formula & case & theory & remark & result \\
\hline
wurtzite GaN with Gd on 33.3% of the cation sites & stress-free, one quasi-random Ga32Gd16N48 cell & LDA & not checked against measurements & unit-cell parameter a 3.373 Å; cell length c 5.298 Å \\
Ir(CO)2⁺ formation from gas-phase IrH(CO)2 (e⁻ + IrH(CO)2 → Ir(CO)2⁺ + H + 2e⁻) & - & B2GP-PLYP-D3(BJ)//ωB97X-D3(BJ) & not checked against measurements; a ground state's spin is unsure & reaction threshold energy from thermochemistry at 0 K 11.29 eV \\
the reaction CH3CH(CH3)NCHCHN* → CH3CH(CH3)NCHCH* + N* on Ni/Si-terminated NiSi(111) & - & rev-vdW-DF2 & - & C–N distance in the transition state, breaking bond 1.96 Å; magnitude of the TS imaginary frequency with the slab atoms held fixed 408 1/cm; Bader charge on the adsorbate in the transition state (net) -2.68 e; ZPE correction to the forward barrier -0.05 eV \\
amorphous oxide with a metal composition of In:Ga:Zn = 4:2:3 & In atom (neighbours O at 2.01, 2.07, 2.08 and 2.58 Å; H at 1.89 Å; nearest metal Ga at 3.07 Å; 1.89 Å from the defect) at an O vacancy holding one H (charge +1; as H on metal; the missing O was bonded to 2 In and 2 Zn; nearest metals In at 2.0 Å, Zn at 2.2 Å, In at 2.3 Å, Zn at 2.6 Å and In at 3.4 Å) & HSE06 ΔSCF on r2SCAN geometries & not checked against measurements; a learned potential made the glass; without the cell's charged background, about 0.2 eV higher per unit of positive charge & In 3d binding energy relative to the average for indium in the defect-free film 0.54 eV \\
bare Ta(110) & C atom (in C8H10O2Ru; bonded to 2 H, C and Ru; one of 2 alike) of the adsorbed product of the step Ru(dmbd)(CO)3 → Ru(dmbd)(CO)2* + CO* (dmbd = 2,3-dimethylbutadiene), coverage 0.81 per nm² & PBEsol ΔSCF on r2SCAN+rVV10 geometries & its lab check passed, but had no case like this; the product may have lower forms & C 1s XPS peak position on a Fermi-referenced binding-energy scale calibrated with one measured line 283.75 eV \\
decomposition Si2Cl6* → SiCl2SiCl3* + Cl* over Si-terminated IrSi(011), indexed with b < a < c & - & RPBE//rev-vdW-DF2 & not checked against measurements & reaction energy for separately adsorbed reactants and products -1.20 eV \\
the gas-phase addition OsO4 + NH3 → OsO2(NH2O)(OH) & - & PW6B95-D3(BJ)//ωB97X-D3(BJ) & not checked against measurements & enthalpic barrier at 298 K from infinitely separated reactants along the singlet reaction path 151.7 kJ mol⁻¹ \\
Ni(CH2CHCH)Cp adsorbed on Ni-terminated δ-Ni2Si(100) (axes b < a < c) & - & r2SCAN+rVV10//rev-vdW-DF2 & the same calculation in rev-vdW-DF2 missed its lab check & reaction energy of formation from solid nickel, gaseous CH4 and gaseous H2 7.81 eV \\
CH3CH2OH(ads) → CH3CHOH(ads) + H(ads) on Rh(111) at a CO precoverage of 9.9 nm⁻² & A = 1.01 nm² & rev-vdW-DF2 & this method missed its lab check on clean surfaces' barriers; the barrier may be too high, as the path starts above the reactants' lowest state; the barrier may be too low, as DFT didn't follow the whole path; any barrier to entering the layer is left out & TS energy vs. gas-phase reactant -0.14 eV \\
gaseous WHF⁻ & quartet, anion of: fluorohydridotungsten & ωB97X-D3(BJ) & a ground state's spin is unsure & Hirshfeld charge on W -0.44 e; Hirshfeld charge on H -0.22 e; Hirshfeld charge on F -0.34 e; net Hirshfeld spin population at the W site 2.91; net Hirshfeld spin population at the H site 0.03; net Hirshfeld spin population at the F site 0.06 \\
alpha-GaN & Ge–vacancy complex (GeGa–VN), q = 0 & r2SCAN & such values missed their lab check & N 1s core-electron binding energy shift ΔCEBE referenced to defect-free bulk (initial-state model, mean of 3 atoms at a distance of 2.5 Å from the defect centre) 0.02 eV; N 1s core-electron binding energy shift ΔCEBE referenced to defect-free bulk (initial-state model, mean of 5 atoms at a distance of 3.2 Å from the defect centre) 0.16 eV; initial-state N 1s core-level binding energy shift relative to the pristine crystal for an atom 3.3 Å from the defect center 0.16 eV \\
bond cleavage in Mo(NH2)(OH)* yielding Mo(NH)(OH)* and H* on the Mo/N-terminated (001) facet of β-phase Mo2N & - & rev-vdW-DF2 & this method puts whole depositions too far uphill; the program warned about an electronic state & reaction energy for separately adsorbed reactants and products -0.19 eV \\